Calculated properties

gaseous In(SiCl3)Cl2, name: dichloro(trichlorosilyl)indium by binary-encounter-Bethe (BEB) theory on Hartree-Fock orbitals with an ωB97M-V threshold (remark: this method missed its lab check) -> total electron ionization (EI) cross-section maximum 20.4 Å²
gaseous 4-MeC6H4NH2, name: 4-methylaniline by binary-encounter-Bethe (BEB) theory on G0W0 levels//ωB97X-D3(BJ) (remark: this method missed its lab check) -> total electron ionization (EI) cross-section maximum 20.1 Å²
gaseous ZnCl(OCH2CF3), name: chloro(2,2,2-trifluoroethoxo)zinc by binary-encounter-Bethe (BEB) theory on Hartree-Fock orbitals with an ωB97M-V threshold (remark: this method missed its lab check) -> total electron ionization (EI) cross-section maximum 12.8 Å²
gaseous Hf(OMe)4(NMe3), name: tetramethoxo(trimethylamine)hafnium by binary-encounter-Bethe (BEB) theory on G0W0 levels//ωB97X-D3(BJ) (remark: not checked against measurements) -> total electron ionization (EI) cross-section maximum 36.7 Å², electron energy at which the ionization cross section peaks 78 eV
gaseous InCl3(thf), name: trichloro(tetrahydrofuran)indium by binary-encounter-Bethe (BEB) theory on Hartree-Fock orbitals with an ωB97M-V threshold (remark: this method missed its lab check) -> total electron ionization (EI) cross-section maximum 23.3 Å²
gaseous Hf(OMe)4(PMe3), name: tetramethoxo(trimethylphosphine)hafnium by binary-encounter-Bethe (BEB) theory on Hartree-Fock orbitals with an ωB97M-V threshold (remark: not checked against measurements) -> total electron ionization (EI) cross-section maximum 33.1 Å², electron energy at which the ionization cross section peaks 80 eV
gaseous SiH(NEt2)2, name: bis(diethylamido)hydridosilicon by binary-encounter-Bethe (BEB) theory on G0W0 levels//ωB97X-D3(BJ) (remark: this method missed its lab check) -> total electron ionization (EI) cross-section maximum 32.9 Å²
gaseous SbH2(SMe), name: dihydrido(methanethiolato)antimony by binary-encounter-Bethe (BEB) theory on Hartree-Fock orbitals with an ωB97M-V threshold (remark: this method missed its lab check) -> total electron ionization (EI) cross-section maximum 12.3 Å²
gaseous Cr(CO)5(PF3), name: pentacarbonyl(trifluorophosphine)chromium by binary-encounter-Bethe (BEB) theory on G0W0 levels//ωB97X-D3(BJ) (remark: not checked against measurements) -> total electron ionization (EI) cross-section maximum 24.5 Å², electron energy at which the ionization cross section peaks 99 eV
gaseous BH(AsH3), name: (arsine)hydridoboron by binary-encounter-Bethe (BEB) theory on G0W0 levels//ωB97X-D3(BJ) (remark: this method missed its lab check; a ground state's spin is unsure; a species has a lower, rearranged form) -> total electron ionization (EI) cross-section maximum 8.57 Å²
gaseous Al(PH3), name: (phosphine)aluminium by binary-encounter-Bethe (BEB) theory on G0W0 levels//ωB97X-D3(BJ) (remark: this method missed its lab check) -> total electron ionization (EI) cross-section maximum 10.6 Å²
gaseous ZnH(NEtMe), name: (ethylmethylamido)hydridozinc by binary-encounter-Bethe (BEB) theory on G0W0 levels//ωB97X-D3(BJ) (remark: this method missed its lab check) -> total electron ionization (EI) cross-section maximum 14.7 Å²